DFT results

Task: estimate the r²SCAN+SOC result for holes in BaCaMgAsP (space group Cmc21) (remark: The undoped crystal's own electrons and holes change the coefficient by 10 μV/K or more up to 10¹⁸ per cm³ at 900 K, and the second set's often at heavier doping and lower temperature too. Those values hang on the gap, and on giving electrons and holes the same relaxation time. r2SCAN usually makes a gap too narrow. HSE06 gives these bands a gap of 1.29 eV).
Answer: highest power factor over relaxation time (300 K) 4.8 ×10¹⁰ W/(m K² s), highest power factor over relaxation time (600 K) 13 ×10¹⁰ W/(m K² s) and highest power factor over relaxation time (900 K) 22 ×10¹⁰ W/(m K² s)

Q: What does r2SCAN meta-GGA give for BaSrY4O8 (space group #26) (remark: without LO-TO splitting)?
A: The highest zone-center phonon is 616 cm-1.

Q: What does r²SCAN+rVV10 give for AgInTeS (space group #9)?
A: The volume is 28 Å³/atom.

Task: estimate the r²SCAN+rVV10 and r²SCAN result for Ba2HgS5 (space group #62).
Answer: mean longitudinal polar phonon 24 meV

Task: estimate the r2SCAN meta-GGA result for IrSbS (space group #29) (remark: signs depend on the cell's orientation).
Answer: second-harmonic coefficient (d32) -24.9 pm/V, second-harmonic coefficient (d31) -5.68 pm/V and second-harmonic coefficient (d33) -0.29 pm/V

Q: What does r²SCAN+SOC give for holes in CaYCuSe2S (space group Cmcm)?
A: The highest power factor over relaxation time (300 K) is 7.0 ×10¹⁰ W/(m K² s), the highest power factor over relaxation time (600 K) is 22 ×10¹⁰ W/(m K² s) and the highest power factor over relaxation time (900 K) is 37 ×10¹⁰ W/(m K² s).

Task: estimate the HSE06+SOC result for holes in CuGa2AsSe2 (space group I-4m2).
Answer: Seebeck coefficient at 900 K (doping 1e+18 per cm³) 578 μV/K, Seebeck coefficient at 900 K (doping 1e+19 per cm³) 470 μV/K, Seebeck coefficient at 900 K (doping 1e+20 per cm³) 282 μV/K and Seebeck coefficient at 900 K (doping 1e+21 per cm³) 126 μV/K

Task: estimate the r2SCAN meta-GGA result for LuBiO4 (space group P2/c).
Answer: strongest infrared line 365 cm-1, strongest infrared line's intensity 726 km/mol, total infrared intensity 4393 km/mol and highest polar longitudinal frequency 628 cm-1